Computed values

RPBE//r²SCAN+rVV10 predicts that the reaction Y* + 3 HCl(g) + DME(g) → Y vacancy holding 3 H + YCl3(DME)(g) (DME = 1,2-dimethoxyethane) at a top Y atom (originally bonded to 5 O) on clean Y₂O₃(111) surface of the bixbyite phase (1.94 nm² cell) (remark: not checked against measurements) has a total reaction energy per atom removed of -1.99 eV. binary-encounter-Bethe (BEB) theory on G0W0 levels//ωB97X-D3(BJ) predicts that gaseous GaMe2(CF3) (name: dimethyl(trifluoromethyl)gallium) (remark: not checked against measurements) has a Maxwellian electron-impact ionization rate coefficient at Te = 2 eV of 1.6e-16 m³/s, a Maxwellian electron-impact ionization rate coefficient at Te = 3 eV of 1.6e-15 m³/s, a Maxwellian electron-impact ionization rate coefficient at Te = 5 eV of 1.3e-14 m³/s and a Maxwellian electron-impact ionization rate coefficient at Te = 10 eV of 7.9e-14 m³/s. r²SCAN on r²SCAN+rVV10 geometries predicts that an Al atom (bonded to 2 C and Cl, and to O of the surface) of intact adsorbed AlMe2Cl on hydroxylated anatase TiO2(001), with 4.7 terminal OH per nm² (coverage 0.78 per nm²) (remark: the real surface's full reconstruction is left out; at best metastable, as a reacted form is lower) has a Bader atomic charge q(Al) in the electronic ground state of 2.35 e, an atoms-in-molecules (AIM) charge on Al with the core vacancy present and its charge counted of 2.50 e and a gain in QTAIM electron population of the adsorbate due to the core hole (exaggerates the charge transfer) of 0.16. rev-vdW-DF2 predicts that Ni(tmeda)Cl₂* + Al(CH₃)₃* → Ni(tmeda)Cl* + Al(CH₃)₃Cl* over Al-terminated Ni₂Al₃(101̄1) (tmeda: tetramethylethylenediamine) (remark: this method missed its lab check; only an estimate, as no saddle converged) has a reaction barrier referenced to the separately adsorbed reactants of 0.87 eV. RPBE//rev-vdW-DF2 predicts that N₂H₄* → 2 NH₂* on O-precovered Ru(101̄5) (8.9 O/nm²) (1.35 nm² cell) (remark: the layer rearranges into a higher form than its reference, and a lower one may exist; the search may have missed a lower arrangement of the layer) has an activation barrier relative to the adsorbed reactant of 0.60 eV, an ETS − E(separately adsorbed products) of 2.50 eV and a TS energy shift, covered minus clean surface, gas-referenced of 0.38 eV. transition-state theory on RPBE with r²SCAN+rVV10's prefactor gives a lone Zn adatom at a B-type step edge on the Zn(0001) surface (remark: the same calculation in r2SCAN+rVV10 missed its lab check on barriers) an edge-diffusion jump rate per path along the base of the step at 25 °C of 1.1e+09 s⁻¹, an edge-diffusion jump rate per path along the base of the step at 100 °C of 5.2e+09 s⁻¹, an edge-diffusion jump rate per path along the base of the step at 250 °C of 3.1e+10 s⁻¹ and an edge-diffusion jump rate per path along the base of the step at 400 °C of 8.2e+10 s⁻¹. HSE06 hybrid DFT predicts that oxygen interstitial in low-density a-InGaZnO₄ with a density of 5.53 g cm⁻³ (at a site where it rests at charge 0 as a peroxide ion, with O bonded to Zn at 1.96 Å, In at 2.13 Å, and O bonded to In at 2.18 Å, In at 2.24 Å, In at 2.33 Å) (remark: a learned potential made the glass; not checked against measurements, and a related check on crystals missed; a single hole may be bound too weakly; one site in one model; includes a lasting rearrangement of the glass) has a (-1/0) level's depth below the conduction band minimum of 0.46 eV and a (-1/0) level relative to the valence band maximum of 2.10 eV. DFT (PBEsol) gives the band of the Si-O stretch of O bonded to Hf and Si (one mode per cell) at the reacting site after the step Hf-O-H* + InMe3 → Hf-O-InMe2* + CH4 (earlier: HfCl4 binds at O-H and loses Cl as HCl, then H2O replaces the grafted group's Cl with OH, releasing HCl (three times)) on hydroxylated α-cristobalite SiO₂(101) (single silanols, 4.9 OH/nm²) (1.6 nm² cell) (remark: not checked against measurements; noisy force constants; the product may have lower forms) an out-of-plane IR intensity per cell of 290 km/mol. r2SCAN meta-GGA gives a Zn atom (bonded to 4 O and 1 H; to 4 O without the defect; 1.67 Å from the defect) at an O vacancy holding one H (charge +1; as H on metal; the missing O was bonded to 2 Ga and 2 Zn; nearest metals Zn at 1.7 Å, Ga at 1.9 Å, Ga at 2.3 Å, Zn at 2.4 Å and Ga at 3.4 Å) in amorphous mixed oxide of indium, gallium and zinc in the atomic proportions 1:3:2 (remark: not checked against measurements; a learned potential made the glass; without the cell's charged background, about 0.2 eV higher per unit of positive charge; with the core hole its sign may differ) a Zn 1s XPS binding energy shift (initial-state approximation) referenced to the mean of all Zn sites in the defect-free film of 0.47 eV and an initial-state zinc 1s core-electron binding energy minus that of the same atom without the defect of 0.47 eV. r2SCAN meta-GGA predicts that H_i near the interfaces of ZrO₂ with a SiO₂ interlayer on Si(001) (2.7 Å into the amorphous SiO2 from interface 3, the second interface of SiO2 with ZrO2, bonded to 1 O at charge +1, bonded to 1 Si at charge -1, Fermi level at the VBM of Si, against H2 molecules) (remark: one site in one model; not converged with the cell's size; not checked against measurements) has an E^f (q = -1) of 0.52 eV. harmonic transition-state theory on optB88-vdW//rev-vdW-DF2 predicts that the formation of Ir(CH₂CHCH₂)₂* and CH₂CHCH₂* from Ir(CH₂CHCH₂)₃* on iridium (111) precovered with CH₃C at an areal density of 3.7 × 10¹⁴ cm⁻² (1.61 nm² cell) (remark: the same calculation in rev-vdW-DF2 missed its lab check on clean surfaces' barriers) has a log10(k1/s⁻¹), forward step, T = 200 °C of 1.3, a log10(k1/s⁻¹), forward step, T = 300 °C of 3.4, a log10(k1/s⁻¹), forward step, T = 400 °C of 4.8, a log10 of the reverse rate coefficient in s⁻¹ per surface site at 300 °C, for unit coverages of the reacting species of -18.9 and a decadic logarithm of the reactive sticking coefficient at 300 °C in the absence of blocking by the layer of -6.8. BEEF-vdW on rescaled rev-vdW-DF2 geometries gives boron ingress at the Co/Si-terminated (110) face of CoSi₂ (1.2 B atoms/nm², from its most stable site on the surface to that up to 2.15 Å deep) (remark: not checked against measurements) an overall energy barrier without zero-point correction of 0.41 eV.